Calculated properties

r²SCAN run on PtTl electrode on a-HfO2 (remark: a learned potential made the glass) finished: electrode work function (WF) after interface cleavage = 3.83 eV, unrelaxed W_ad = 0.401 J/m²
r²SCAN run on Pt3Si on amorphous HfO2 (remark: a learned potential made the glass) finished: electrode work function (WF) after interface cleavage = 5.17 eV, unrelaxed W_ad = 1.39 J/m²
r²SCAN run on IrLu electrode on a-ZrO2 (remark: a learned potential made the glass) finished: electrode work function (WF) after interface cleavage = 3.24 eV, unrelaxed W_ad = 3.89 J/m²
r²SCAN run on Sr3Ir electrode on a-Al2O3 (remark: a learned potential made the glass) finished: electrode work function (WF) after interface cleavage = 2.53 eV
r²SCAN run on HfRe electrode on a-HfO2 (remark: a learned potential made the glass) finished: electrode work function (WF) after interface cleavage = 3.53 eV, unrelaxed W_ad = 3.54 J/m²
r²SCAN run on PtTi electrode on a-HfO2 (remark: a learned potential made the glass) finished: electrode work function (WF) after interface cleavage = 3.56 eV, unrelaxed W_ad = 3.46 J/m²
r²SCAN run on Ti3Pt on amorphous Al2O3 (remark: a learned potential made the glass) finished: electrode work function (WF) after interface cleavage = 3.63 eV, unrelaxed W_ad = 3.52 J/m²
r²SCAN run on BiTa electrode on a-HfSiO4 (remark: a learned potential made the glass) finished: electrode work function (WF) after interface cleavage = 4.05 eV, unrelaxed W_ad = 0.158 J/m²
r²SCAN run on Pb electrode on a-Al2O3 (remark: a learned potential made the glass) finished: electrode work function (WF) after interface cleavage = 3.84 eV, unrelaxed W_ad = 0.256 J/m²
r²SCAN run on Pt3Ni electrode on a-HfSiO4 (remark: a learned potential made the glass) finished: electrode work function (WF) after interface cleavage = 5.24 eV, unrelaxed W_ad = 0.977 J/m²
r²SCAN run on Pt3Ta electrode on a-ZrO2 (remark: a learned potential made the glass) finished: electrode work function (WF) after interface cleavage = 4.74 eV, unrelaxed W_ad = 2.32 J/m²
r²SCAN run on Hf3Pt electrode on a-HfO2 (remark: a learned potential made the glass) finished: electrode work function (WF) after interface cleavage = 3.51 eV, unrelaxed W_ad = 3.60 J/m²
r²SCAN run on Ca3Au electrode on a-ZrO2 (remark: a learned potential made the glass) finished: electrode work function (WF) after interface cleavage = 2.87 eV
r²SCAN run on La3Ir electrode on a-Al2O3 (remark: a learned potential made the glass) finished: electrode work function (WF) after interface cleavage = 2.60 eV
r²SCAN run on Mg3Au on amorphous HfO2 (remark: a learned potential made the glass) finished: electrode work function (WF) after interface cleavage = 3.46 eV
r²SCAN run on Mo on amorphous HfSiO4 (remark: a learned potential made the glass) finished: electrode work function (WF) after interface cleavage = 3.94 eV, unrelaxed W_ad = 1.59 J/m²
r²SCAN run on Sr electrode on a-Al2O3 (remark: a learned potential made the glass) finished: electrode work function (WF) after interface cleavage = 2.54 eV
r²SCAN run on Ca3Y electrode on a-HfO2 (remark: a learned potential made the glass) finished: electrode work function (WF) after interface cleavage = 2.89 eV
r²SCAN run on CaTa electrode on a-ZrO2 (remark: a learned potential made the glass) finished: electrode work function (WF) after interface cleavage = 2.96 eV, unrelaxed W_ad = 3.42 J/m²